With DFT (PBEsol), we obtain for tetragonal BaTi2HfO6 (P4/mmm) an electronic density of states near the Fermi level (within about 0.2 eV) of 0.450 states/eV per atom.
Calculations on cubic Na3ScI6 (Fm-3m) (at 4.5 GPa) with DFT (PBEsol) yield an atomic volume of 33.6 Å³ per atom.
With DFT-LDA, we obtain for rhombohedral ordered Sc0.5In0.5N (R-3m) (-3.6% biaxial strain in the (0001) plane) a calculated E_g (direct) of 2.586 eV.
With DFT (PBEsol), we obtain for TaNbCN (Pmm2) (+2% uniaxial strain along [010]) an electronic density of states near the Fermi level (within about 0.2 eV) of 0.547 states/eV per atom.